rev-vdW-DF2 run on the reaction Ni(CH3N(CH3)CH2C(CH3)O)* → Ni* + CH3N(CH3)CH2C(CH3)O* on Ni(111) (remark: this method missed its lab check; close to its periodic image, so may depend on the cell's size) finished: forward activation barrier from the adsorbed reactant = 0.68 eV
optB88-vdW//rev-vdW-DF2 run on formation of Al(Me-amd)(C₂H₅)* and C₂H₅* from Al(Me-amd)(C₂H₅)₂* at the Al/Sc-terminated (111) surface of Al₃Sc, Me-amd: N,N'-dimethylacetamidinate (remark: the same calculation in rev-vdW-DF2 missed its lab check) finished: forward activation barrier from the adsorbed reactant = 0.59 eV, E_TS − E(gas-phase reactant) = -0.94 eV
RPBE//rev-vdW-DF2 run on CH₂N* dissociation to CH₂* + N* at the (111) surface of iridium finished: forward activation barrier from the adsorbed reactant = 1.56 eV
RPBE//rev-vdW-DF2 run on CH₂CHC(O)CHCHCCH* dissociation to CHCHC(O)CHCHCCH* + H* at the (110) surface of molybdenum finished: forward activation barrier from the adsorbed reactant = 0.57 eV, E_TS − E(gas-phase reactant) = -4.32 eV
RPBE//rev-vdW-DF2 run on elementary step CH₃Cl* → CH₃* + Cl* on the Al-terminated (110) surface of γ-TiAl (remark: may include the slab's own magnetism; the program warned about an electronic state) finished: forward activation barrier from the adsorbed reactant = 0.89 eV, E_TS − E(gas-phase reactant) = 0.92 eV
optB88-vdW//rev-vdW-DF2 run on AlClF(a) → AlCl(a) + F(a) on CoAl(110)-Al/Co (remark: the same calculation in rev-vdW-DF2 missed its lab check) finished: forward activation barrier from the adsorbed reactant = 0.64 eV
r2SCAN+rVV10//rev-vdW-DF2 run on RuO₃(OH)* dissociation to RuO₄* + H* at the (101̄5) surface of ruthenium (remark: the same calculation in rev-vdW-DF2 missed its lab check) finished: forward activation barrier from the adsorbed reactant = 1.08 eV
r2SCAN+rVV10//rev-vdW-DF2 run on loss of one F atom from adsorbed TiF₂ to the surface, forming TiF* and F*, on Al-terminated Al₃Ti(110) (remark: the same calculation in rev-vdW-DF2 missed its lab check) finished: forward activation barrier from the adsorbed reactant = 0.98 eV
optB88-vdW//rev-vdW-DF2 run on the reaction Ta(NH)I4* → Ta(HI)NI3* on N-terminated ε-TaN(10-11) (remark: the same calculation in rev-vdW-DF2 missed its lab check; probably too high; only an estimate, as no saddle converged; the top lies below the separated reactants or products) finished: forward activation barrier from the adsorbed reactant = 1.58 eV
optB88-vdW//rev-vdW-DF2 run on the reaction CH2C(N)N* → CH2CN* + N* on Ni/Si-terminated NiSi(111) (remark: the same calculation in rev-vdW-DF2 missed its lab check) finished: forward activation barrier from the adsorbed reactant = 1.36 eV
RPBE//rev-vdW-DF2 run on SiCl₄* → SiCl₃* + Cl* on Si-terminated HfSi(210) (b < c < a) (remark: the saddle is mainly another motion than the bond's breaking; the reactant is unbound in this method, so this means little) finished: forward activation barrier from the adsorbed reactant = 0.45 eV
r2SCAN+rVV10//rev-vdW-DF2 run on WO(OH)Cl₂* → WOCl₂* + OH* on W(110) (remark: the same calculation in rev-vdW-DF2 missed its lab check; further bonds break past the saddle) finished: forward activation barrier from the adsorbed reactant = 0.70 eV
RPBE//rev-vdW-DF2 run on fragmentation of adsorbed CHNH into CH and NH adspecies on Si-terminated NiSi₂(111) (remark: the surface itself rearranges) finished: forward activation barrier from the adsorbed reactant = 1.91 eV
optB88-vdW//rev-vdW-DF2 run on CHCHCHC* → CHCHC* + CH* on Pt(111) (remark: the same calculation in rev-vdW-DF2 missed its lab check) finished: forward activation barrier from the adsorbed reactant = 1.35 eV
optB88-vdW//rev-vdW-DF2 run on Al(CH₂CHCH₂)(CH₃)* → Al(CH₃)* + CH₂CHCH₂* on Al/Ir-terminated IrAl(110) (remark: the same calculation in rev-vdW-DF2 missed its lab check) finished: forward activation barrier from the adsorbed reactant = 0.26 eV
rev-vdW-DF2 run on BF₃* dissociation to BF₂* + F* at the (211) surface of rhodium (remark: this method missed its lab check) finished: forward activation barrier from the adsorbed reactant = 0.66 eV, E_TS − E(gas-phase reactant) = 0.40 eV
RPBE//rev-vdW-DF2 run on cleavage of bromine from surface-bound SiBr₂Cl, with SiBrCl and Br both staying adsorbed, on tetragonal MoSi₂(112) terminated by silicon finished: forward activation barrier from the adsorbed reactant = 0.45 eV
optB88-vdW//rev-vdW-DF2 run on reaction Al(dmap)(CH3)* → Al(CH3)* + dmap* on Cu(111), dmap: 1-dimethylamino-2-propoxide (remark: the same calculation in rev-vdW-DF2 missed its lab check; the saddle has no imaginary mode on a rigid slab; DFT didn't follow the whole path) finished: forward activation barrier from the adsorbed reactant = 1.57 eV
rev-vdW-DF2 run on the reaction CHCH2OH* → CCH2OH* + H* on Co(0001) (remark: this method missed its lab check) finished: forward activation barrier from the adsorbed reactant = 0.24 eV
rev-vdW-DF2 run on reaction AlH2(Cp)* → AlH(Cp)* + H* on Al-terminated Al3Ta(110) (remark: this method missed its lab check; the top lies below the separated reactants or products) finished: forward activation barrier from the adsorbed reactant = 0.72 eV, E_TS − E(gas-phase reactant) = -1.78 eV
r2SCAN+rVV10//rev-vdW-DF2 run on the reaction MoO2(NH2)Br2* → MoO2(NH2)Br* + Br* on Mo/N-terminated β-Mo2N(001) (remark: the same calculation in rev-vdW-DF2 missed its lab check) finished: forward activation barrier from the adsorbed reactant = 0.12 eV
optB88-vdW//rev-vdW-DF2 run on reaction (Cp)* → CHCHCHCHCH* on Si-terminated TaSi2(10-12) (remark: the same calculation in rev-vdW-DF2 missed its lab check) finished: forward activation barrier from the adsorbed reactant = 1.10 eV
r2SCAN+rVV10//rev-vdW-DF2 run on loss of one H atom from adsorbed SiHCl to the surface, forming SiCl* and H*, on Si-terminated Mo₃Si(110) (remark: the same calculation in rev-vdW-DF2 missed its lab check; the top lies below the separated reactants or products) finished: forward activation barrier from the adsorbed reactant = 0.16 eV
rev-vdW-DF2 run on the reaction Al(Me-amd)Cl2* → AlCl2* + Me-amd* on Al-terminated θ-CuAl2(001), Me-amd: N,N'-dimethylacetamidinate (remark: this method missed its lab check) finished: forward activation barrier from the adsorbed reactant = 0.51 eV, E_TS − E(gas-phase reactant) = -1.39 eV